GW (G₀W₀@r²SCAN) run on ordered Cd0.5Hg0.5Sb2S4 (C2/m, No. 12) finished: theoretical bandgap energy = 1.50 eV